Simulation summary

compound & space group & theory & remark & result \\
\hline
Ta7Ag & Im-3m & EAM (force field) & - & mixing enthalpy (reference states: Ta and Ag, both in space group Im-3m) 118.8 meV per atom; ν (Hill average) 0.333; longitudinal sound speed in the polycrystalline material 4.003 km s⁻¹; polycrystalline transverse sound velocity 2.006 km s⁻¹; θD from elastic constants 255.0 K \\
TaAg & Pm-3m & RPA@r²SCAN & - & mixing enthalpy (reference states: Ta and Ag, both in space group Im-3m) 596.0 meV per atom \\
TaAg3 & P4/mmm & EAM (force field) & doubtful: the cell and its end members may not have kept one structure & mixing enthalpy (reference states: Ta and Ag, both in space group Im-3m) 283.7 meV per atom \\